Compound & Case & Method & Remark & Result \\
\hline
an O vacancy near the interface of amorphous HfO2 on amorphous InGaZn4O7 & 0.2 Å into the amorphous HfO2 from interface 1, total charge 0, reaction: the O vacancy + H2 → 2 H on its cations & RPBE & one path at one site in one model; not checked against measurements & energy of the initial state relative to the neutral site alone and H2 in the gas 0.99 eV; energy of the final state relative to the neutral site alone and H2 in the gas -0.24 eV \\
a regular In-O bond near the interface of amorphous HfO2 on amorphous In2O3 & 0.5 Å into the amorphous In2O3 from interface 1, total charge 0, reaction: among the atoms of In-O + H2, a step that breaks In-O, In-O, In-O, In-O, In-O, In-O and H-H and forms In-O, In-O, In-O, In-H, In-H, In-O, In-O, In-O and O-H & r²SCAN & one path at one site in one model; not checked against measurements & energy of the initial state relative to the neutral site alone and H2 in the gas 1.11 eV; energy of the final state relative to the neutral site alone and H2 in the gas 0.43 eV \\
oxygen vacancy near the a-HfO$_{2}$/a-SiO$_{2}$ interface & 0.8 Å into the amorphous SiO2 from interface 1, total charge 0, reaction: the O vacancy + H2 → 2 H on its cations & RPBE & one path at one site in one model; the bonds that change differ from those named; may include a change elsewhere in the stack; not checked against measurements & energy of the initial state relative to the neutral site alone and H2 in the gas 0.31 eV; energy of the transition state relative to the neutral site alone and H2 in the gas 3.04 eV; energy of the final state relative to the neutral site alone and H2 in the gas 1.02 eV \\
ordinary C–C bond in the vicinity of the interface of SiO$_{2}$ with the polar surfaces of 4H-SiC (model 4) & 1.1 Å into the 4H-SiC from interface 1, the Si face, (0001), of 4H-SiC against SiO2, total charge 0, reaction: C-C + H2 → C-H + H-C & HISS & one path at one site in one model; not checked against measurements & energy of the initial state relative to the neutral site alone and H2 in the gas 0.18 eV; energy of the transition state relative to the neutral site alone and H2 in the gas 3.71 eV; energy of the final state relative to the neutral site alone and H2 in the gas -0.32 eV \\
oxygen vacancy near the a-Al$_{2}$O$_{3}$/a-InGaZn$_{4}$O$_{7}$ interface & 0.2 Å into the amorphous InGaZn4O7 from interface 2, total charge 0, reaction: the O vacancy + H2 → 2 H on its cations & HISS & one path at one site in one model; an end point may not be fully relaxed; not checked against measurements & energy of the initial state relative to the neutral site alone and H2 in the gas 0.31 eV; energy of the transition state relative to the neutral site alone and H2 in the gas 1.14 eV \\
oxygen vacancy near the a-SiO$_{2}$/a-InGaZnO$_{4}$ interface & 1.6 Å into the amorphous SiO2 from interface 1, total charge 0, reaction: the O vacancy + H2 → 2 H on its cations & RPBE & one path at one site in one model; the bonds that change differ from those named; may include a change elsewhere in the stack; not checked against measurements & energy of the initial state relative to the neutral site alone and H2 in the gas 0.11 eV; energy of the transition state relative to the neutral site alone and H2 in the gas 2.21 eV; energy of the final state relative to the neutral site alone and H2 in the gas 0.49 eV \\
V_O near the interfaces of a HfO$_{2}$/SiO$_{2}$ bilayer on Si(001) & 1.1 Å into the amorphous HfO2 from interface 2, the first interface of SiO2 with HfO2, total charge 0, reaction: the O vacancy + H2 → 2 H on its cations & HISS & one path at one site in one model; the start was held apart, and is no minimum; the H2 is bound to the site; not checked against measurements & energy of the initial state relative to the neutral site alone and H2 in the gas 0.84 eV \\
non-defect Al-O bond near the interface of a-InGa$_{3}$Zn$_{2}$O$_{8}$ covered by a-Al$_{2}$O$_{3}$ & 0.1 Å into the amorphous InGa3Zn2O8 from interface 1, total charge 0, reaction: among the atoms of Al-O + H2, a step that breaks In-O and H-H and forms In-H, Zn-O and O-H & HSE06 & one path at one site in one model; not checked against measurements & energy of the initial state relative to the neutral site alone and H2 in the gas 1.27 eV; energy of the final state relative to the neutral site alone and H2 in the gas 2.16 eV \\
regular Si–Si bond near the Si(001)/Si$_{4}$O$_{5}$N$_{2}$ interface & 0.1 Å into the amorphous Si4O5N2 from interface 2, total charge 0, reaction: Si-Si + H2 → Si-H + H-Si & r²SCAN & one path at one site in one model; not checked against measurements & energy of the initial state relative to the neutral site alone and H2 in the gas 0.24 eV; energy of the final state relative to the neutral site alone and H2 in the gas 1.34 eV \\
non-defective Al–O bond near the a-Al$_{2}$O$_{3}$/In$_{2}$O$_{3}$(001) (bixbyite) interface & 0.4 Å into the amorphous Al2O3 from interface 1, total charge 0, reaction: Al-O + H2 → Al-H + H-O & HISS & one path at one site in one model; the bonds that change differ from those named; not checked against measurements & energy of the initial state relative to the neutral site alone and H2 in the gas 1.04 eV; energy of the transition state relative to the neutral site alone and H2 in the gas 2.39 eV; energy of the final state relative to the neutral site alone and H2 in the gas 2.22 eV \\
oxygen vacancy near the a-HfO$_{2}$/a-InGaZnO$_{4}$ interface & 6.7 Å into the amorphous InGaZnO4 from interface 2, total charge 0, reaction: the O vacancy + H2 → 2 H on its cations & RPBE & one path at one site in one model; may include a change elsewhere in the stack; the reactants have a lower arrangement; not checked against measurements & energy of the initial state relative to the neutral site alone and H2 in the gas 1.21 eV \\
regular Si-O bond near the interface of SiO2 on Si(001) & 0.7 Å into the amorphous SiO2 from interface 1, total charge 0, reaction: among the atoms of Si-O + H2, a step that breaks H-H and forms Si-H and O-H & r²SCAN+rVV10 & one path at one site in one model; not checked against measurements & energy of the initial state relative to the neutral site alone and H2 in the gas 0.17 eV; energy of the final state relative to the neutral site alone and H2 in the gas 1.87 eV \\
oxygen vacancy near the a-Al$_{2}$O$_{3}$/a-InGaZnO$_{4}$ interface & 0.4 Å into the amorphous Al2O3 from interface 2, total charge 0, reaction: the O vacancy + H2 → 2 H on its cations & HISS & one path at one site in one model; the H2 is bound to the site; the start is hardly a minimum; not checked against measurements & energy of the initial state relative to the neutral site alone and H2 in the gas 1.36 eV \\
non-defect Al-O bond near the interface of a-Al$_{2}$O$_{3}$ covered by a-HfO$_{2}$ & 1.3 Å into the amorphous Al2O3 from interface 1, total charge 0, reaction: Al-O + H2 → Al-H + H-O & r²SCAN & one path at one site in one model; the bonds that change differ from those named; not checked against measurements & energy of the initial state relative to the neutral site alone and H2 in the gas 0.83 eV; energy of the transition state relative to the neutral site alone and H2 in the gas 2.17 eV; energy of the final state relative to the neutral site alone and H2 in the gas 1.82 eV \\